Computed values

When a two-dimensional crystal of Hf2TiS4Se2 (C2/m, #12) (1 ML) is calculated with rev-vdW-DF2, the ionization potential is 5.87 eV.